According to HSE06 on r²SCAN geometries, an O atom (bonded to 1 In, 2 Ga and 1 Zn; 3.82 Å from the defect) at interstitial H (charge +1; as a hydroxyl; nearest metals Ga at 2.4 Å, Zn at 2.6 Å, In at 2.6 Å, Ga at 2.7 Å and Zn at 2.9 Å) in amorphous oxide with a metal composition of In:Ga:Zn = 1:3:2 (remark: such values missed their lab check; a learned potential made the glass) has a ¹⁷O quadrupole coupling C_Q (eQV_zz/h) of -2.18 MHz.

At the transition-state theory on rev-vdW-DF2//r²SCAN+rVV10 level, the reaction O-[C6H15Si]* + HfCp(NMe2)3 → O-Hf(C5H5)(NMe2)2* + [C6H15Si]NMe2 (HfCp(NMe2)3 = (cyclopentadienyl)tris(dimethylamido)hafnium) at a full inhibitor layer of butyl(dimethylamino)dimethylsilane (bound by SiMe2(nBu)(NMe2) + H* → SiC6H15* + C2H7N; 2.1 per nm²) on amorphous SiO2 with 4.1 OH per nm² (1.45 nm² cell, gas at 10 Pa) (remark: not checked against measurements; a higher saddle may lie on the way; from a constrained structure, not a true saddle; one patch of a glass that a learned potential made; the slab has a lower form; with estimated vibrations) shows a log10 of the first-order rate constant for reaction of the adsorbed species, in s⁻¹, at 250 °C of -19.6.

At the r²SCAN level, an O atom (bonded to 1 In, 1 Ga and 1 Zn at 1.80 to 2.09 Å) in amorphous InGaZnO4 generated with a cooling rate of 3 K/ps (defect-free, quenched sample 2) (remark: such values missed their lab check; a learned potential made the glass) shows a ¹⁷O quadrupole coupling C_Q (eQV_zz/h) of 4.40 MHz and a quadrupolar asymmetry parameter ηQ of 0.32.

At the scalar-relativistic r²SCAN level, an isolated pair of neutral K and As atoms (lowest electronic state found, spin-unrestricted) shows a ⟨S^2⟩ at 1.8 Å separation of 0.00, a ⟨S^2⟩ at 2 Å separation of 0.00, a ⟨S^2⟩ at 2.2 Å separation of 2.01, a ⟨S^2⟩ at 2.4 Å separation of 2.01 and a ⟨S^2⟩ at 2.6 Å separation of 2.01.